First-principles data

When tetragonal K4NiO4 (P42/nmc) is calculated with r2SCAN+U, the V/N is 18 A^3/atom.